TlSbF4 (P21/m) | DFT-HSE06 | net magnetic moment 0.00 μB per atom